## monoclinic Hf2ZrVMn2Si4 in Cm, No. 8, +1.6% [010] uniaxial strain
r2SCAN results
a-axis lattice constant: 9.501 Å
length of lattice vector b: 3.971 Å
lattice parameter c: 9.240 Å
crystallographic density D_x: 7.835 g cm⁻³
mean NN distance: 2.435 Å
shortest Mn–neighbor distance in the first coordination shell: 2.229 Å

## monoclinic InFeI3 in C2/m, No. 12
HSE06 results
magnetization M: 0.80 Bohr magnetons per atom

## trigonal TiPtS2Se2 in P-3m1, No. 164
SCAN+rVV10 results
E_f: -1.01 eV/atom

## triclinic C4Br4S3 in P-1, No. 2, (010)-plane biaxial strain: +1.5%
r²SCAN+D3(BJ)-ATM results
strain energy per atom: 0.430 meV per atom
mean in-plane normal stress in the tension-positive convention: 0.204 GPa

## trigonal Zr3NbMg2C2 in P3m1, No. 156, 17% unlike-species pairs, P3m1 ordering
r2SCAN results
theoretical energy gap: 0.00 eV

## monoclinic Fr4NaAg3S4 in C2/m, No. 12
HSEsol results
theoretical smallest direct gap: 2.703 eV

## orthorhombic LaY2Zn6Al6 in Fmmm, No. 69
PET-OMat-S (machine-learned potential) results
average volume per atom: 19.1 A^3/atom

## orthorhombic AgCd2AlSe4 in Pmm2, No. 25
SCAN+rVV10 results
remark: doubtful: it includes the strain energy of another functional's geometry
energy relative to the I-42m ordering: 60.76 meV per atom

## orthorhombic NpSb2 in Cmce, No. 64
SCAN+rVV10 results
theoretical energy gap: 0.00 eV

## hexagonal Y3Cu2In3 in P-62m, No. 189
PBEsol results
remark: doubtful: the k-mesh, or the interpolation on it, may be too coarse
a-axis lattice constant: 7.453 Å
lattice parameter c: 3.671 Å

## cubic AuSbAs in P2_13, No. 198
N12 results
reflectance at 589 nm: 64.98 %
optical constant n at 589 nm: 3.334
extinction coefficient at 589 nm: 4.393
optical constant n at 193 nm: 1.083
extinction coefficient at 193 nm: 2.028

## monoclinic Nb2Mo3 in C2/m, No. 12
LDA results
mean density of states in a window of roughly ±0.2 eV centred on E_F: 0.584 states/eV per atom

## triclinic Ag5Zn2 in P-1, No. 2
r2SCAN results
theoretical energy gap: 0.00 eV

## monoclinic Sn2BiGaSe2S3 in Cm, No. 8
PET-OMat-S (machine-learned potential) results
remark: without LO-TO splitting
highest Γ-point phonon frequency: 333 cm⁻¹

## TiRuAl2 in F-43m, +0.75% biaxial strain in the (111) plane
HSE06 results
theoretical smallest direct gap: 0.854 eV
harmonic mean of the directional hole effective masses: 0.519 m0
strain energy per atom: 1.624 meV per atom
mean in-plane normal stress in the tension-positive convention: 2.892 GPa

## CoSb2O6 in P-31m
PBEsol results
magnetization M: 0.33 Bohr magnetons per atom

## tetragonal InAlP2 in P-4m2, No. 115
r²SCAN+D3(BJ) results
harmonic mean of the directional hole effective masses: 0.286 m0

## monoclinic C3H5AuFN in P2_1/m, No. 11
r²SCAN+D3(BJ) results
theoretical energy gap: 3.82 eV

## tetragonal Co2Ni2GeSi in P4/mmm, No. 123, in the Ni2Pd2GeSi lattice
TASK results
mean density of states in a window of roughly ±0.4 eV centred on E_F: 0.904 states/eV per atom
spin polarization near the Fermi level: -42.58 %
highest spin moment of any atom: 1.126 μB

## orthorhombic Sr3Cd2O5 in Immm, No. 71
PBEsol results
E_f: -2.00 eV/atom

## tetragonal Mg2HfPb in P4/mmm, No. 123
r2SCAN results
a-axis lattice constant: 4.392 Å
lattice parameter c: 4.498 Å
crystallographic density D_x: 8.312 g cm⁻³
mean NN distance: 3.106 Å
shortest Mg–neighbor distance in the first coordination shell: 3.106 Å
d_max from Mg to its first coordination shell: 3.143 Å

## monoclinic Pb2MgMoO6 in C2/m, No. 12
MS-PBEl results
E_onset (α = 10 μm⁻¹): 2.392 eV
reflectance at 589 nm: 29.96 %
optical constant n at 589 nm: 3.418
extinction coefficient at 589 nm: 0.043
optical constant n at 193 nm: 2.201
extinction coefficient at 193 nm: 1.462

## tetragonal Ca5Pt2Sn in I4/mcm, No. 140
PBEsol results
elastic constant C33: 55.08 GPa
elastic constant C44: 24.76 GPa
Poisson's ratio from the Hill-averaged bulk and shear moduli: 0.291
longitudinal wave velocity of the polycrystalline aggregate: 3.595 km s⁻¹
S-wave velocity of the polycrystalline material: 1.951 km s⁻¹
elastic Debye temperature θ_D: 216.7 K

## hexagonal MoCoGe in P6_3/mmc, No. 194, at 6 GPa
PBEsol results
average volume per atom: 12.7 A^3/atom

## tetragonal SbGaO2Se in P4mm, No. 99
PBEsol+D3(BJ) results
E_f: -1.18 eV/atom

## tetragonal CrMnNi6 in P4/mmm, No. 123
GAM results
mean density of states in a window of roughly ±0.2 eV centred on E_F: 1.268 states/eV per atom
spin polarization near the Fermi level: 12.36 %
highest spin moment of any atom: 3.598 μB

## tetragonal InAlB2As4 in I-42m, No. 121
r2SCAN results
S-wave velocity of the polycrystalline material: 3.428 km s⁻¹
elastic Debye temperature θ_D: 422.4 K

## alpha-CF4 in C2/c, No. 15
G0W0+BSE results
exciton binding energy (lowest direct state): 3.626 eV
energy of the first bright exciton: 12.02 eV
refractive index n at 589 nm with electron-hole interaction: 1.296

## monoclinic Bi2O3, +2% [100] uniaxial strain
r2SCAN results
theoretical energy gap: 2.62 eV
measured: unstrained Bi2O3 (α, monoclinic, P21/c): band gap 2.8 eV

## tetragonal Sc4HfCd5 in P4/mmm, No. 123
PBEsol results
E_f: -0.25 eV/atom

## tetragonal CsHI2 in I4/mcm, No. 140
PBEsol results
lowest zone-centre optic mode frequency (negative when imaginary): 18.74 cm⁻¹
relative permittivity ε_r (electronic contribution, averaged over directions): 3.403
direction-averaged n(0): 1.845
signed birefringence (n_ε − n_ω): -0.250

## trigonal MgSb4Te7 in P-3m1, No. 164
LDA results
remark: doubtful: it includes the strain energy of another functional's geometry
E_f: -0.21 eV/atom